Compound  Space group  System  Theory  Result  observed
tetragonal Al6BGaP8  P-42m, #111  -  mBJ  directionally averaged hole effective mass (harmonic mean) 0.400 mₑ  -
CdHgZnTe3  P3m1  +0.8% uniaxial strain along [11-20]  PET-OMAD-S (machine-learned potential)  cell volume per atom 32.3 A^3/atom  -
orthorhombic Fe2ReSi2Y  Cmmm, #65  -  PET-OMat-S (machine-learned potential)  min. optical phonon freq. at Γ (imag. as negative) 120.1 cm⁻¹  -
rhombohedral Al2C3Hf5  R-3m, #166  -  DFT-PBEsol  volumetric mass density 10.53 g/cc; ⟨d_NN⟩ 2.391 Å; a 3.255 Å; unit-cell edge length c 50.69 Å; mean first-shell distance at the Hf site 2.264 Å  -
orthorhombic MnSeTe3Zn3  Amm2, #38  under an applied pressure of 4 GPa  DFT-PBEsol  largest local spin magnetic moment μ_spin 4.030 μB  -
hexagonal ReS2Te2Zr  P-6m2, #187  under an applied pressure of 1 GPa  DFT (LDA)  electronic density of states near the Fermi level (within about 0.2 eV) 0.941 states/eV per atom  -
Sc2SeTe2  -  ultrathin sheet, uniaxially strained in-plane by +2.4%, normal to a shortest lattice vector, remaining dimensions unchanged  DFT-PBEsol  ionization energy 5.35 eV  -
orthorhombic CoGeNiSi  Pmc21, #26  [001]–[100] shear strain: +1.8%  DFT (LDA)  electronic density of states near the Fermi level (within about 0.2 eV) 0.350 states/eV per atom; strain energy 1.854 meV/atom; tangential stress 2.755 GPa  -
hexagonal NiPtSi  P63/mmc, #194  -  DFT-PBE  a 3.999 Å; unit-cell edge length c 5.564 Å; volumetric mass density 12.15 g/cc; ⟨d_NN⟩ 2.438 Å  -
trigonal MoReS2Te2  P3m1, #156  -  PBE+D3(BJ)  cell volume per atom 20.0 A^3/atom  -
Hg6Se3TeS2  P2  -  PET-OMat-S (machine-learned potential)  E_f -0.11 eV per atom  -
pyrochlore La2Ti2O7  Fd-3m  -  DFT-PBEsol  calculated minimum direct energy gap 2.896 eV  La2Ti2O7 (monoclinic perovskite, P21): band gap = 3.8 eV
orthorhombic O7TaY3  C2221, #20  under uniaxial strain of -2% in the [010] direction  DFT-PBEsol  directionally averaged hole effective mass (harmonic mean) 1.918 mₑ; strain energy 4.095 meV/atom; uniaxial stress (+ tensile, − compressive) -4.791 GPa  -
tetragonal CaCuO2  P4/mmm, #123  -  PW91+U  cell volume per atom 11.9 A^3/atom  -
Co2NiSi6  I4/mmm  -1% uniaxial strain along [100]  MACE-MPA-0 (machine-learned potential)  min. optical phonon freq. at Γ (imag. as negative) 138.0 cm⁻¹  -
LiAg7  Fm-3m  on the lattice of LiPt7  LAK  electronic density of states near the Fermi level (within about 0.2 eV) 0.245 states/eV per atom  -